DFT results

According to r2SCAN with HSE06's shift, glassy boron silicon oxynitride (Si/(B+Si) = 0.5, N/(N+O) = 0.05) (remark: a learned potential made the glass) has a calculated optical band gap (Tauc) of 6.75 eV and a real part of the refractive index at 633 nm of 1.471.
At the r2SCAN with HSE06's shift level, glassy B₀.₃₉Mg₀.₃Si₀.₂₆P₀.₀₅O₁.₅₃ (remark: a learned potential made the glass) shows a calculated optical band gap (Tauc) of 6.85 eV and a real part of the refractive index at 633 nm of 1.546.
At the r2SCAN with HSE06's shift level, glassy Se₀.₆₁Sb₀.₂₁Ge₀.₁₃Ag₀.₀₅ (remark: a learned potential made the glass; this method failed a lab check: Tauc gap, between like materials) shows a calculated optical band gap (Tauc) of 1.39 eV.
According to r2SCAN with HSE06's shift, amorphous Si68Al19Ca13 oxynitride with 40% N (remark: a learned potential made the glass) has a calculated optical band gap (Tauc) of 5.15 eV and a real part of the refractive index at 633 nm of 1.745.
At the r2SCAN with HSE06's shift level, glassy Si₀.₇₈B₀.₂₂O₁.₈₉ (remark: a learned potential made the glass) shows a calculated optical band gap (Tauc) of 8.46 eV and a real part of the refractive index at 633 nm of 1.451.
At the r2SCAN with HSE06's shift level, amorphous Sb26Ge15Se50Te9 (remark: a learned potential made the glass; this method failed a lab check: Tauc gap, between like materials) shows a calculated optical band gap (Tauc) of 1.29 eV.
According to r2SCAN with HSE06's shift, glassy Te-S-Ge (20 at.% S and 10 at.% Ge, balance Te) (remark: a learned potential made the glass; this method failed a lab check: Tauc gap, between like materials) has a calculated optical band gap (Tauc) of 0.604 eV.
At the r2SCAN with HSE06's shift level, glassy Sb-Se (50 at.% Se, balance Sb) (remark: a learned potential made the glass; this method failed a lab check: Tauc gap, between like materials) shows a calculated optical band gap (Tauc) of 0.895 eV.
At the r2SCAN with HSE06's shift level, glassy Sb₀.₆S₀.₃₁Si₀.₀₉ (remark: a learned potential made the glass; this method failed a lab check: Tauc gap, between like materials) shows a calculated optical band gap (Tauc) of 0.426 eV.
According to r2SCAN with HSE06's shift, glassy Se-Sb-Ge (30 at.% Sb and 20 at.% Ge, balance Se) (remark: a learned potential made the glass; this method failed a lab check: Tauc gap, between like materials) has a calculated optical band gap (Tauc) of 0.915 eV.
According to r2SCAN with HSE06's shift, amorphous Ta75Ge25 oxide (remark: a learned potential made the glass) has a calculated optical band gap (Tauc) of 4.80 eV.
At the r2SCAN with HSE06's shift level, glassy Hf₀.₃₈Lu₀.₃₈Ta₀.₂₄O₁.₉₃ (remark: a learned potential made the glass) shows a calculated optical band gap (Tauc) of 4.98 eV and a real part of the refractive index at 633 nm of 2.059.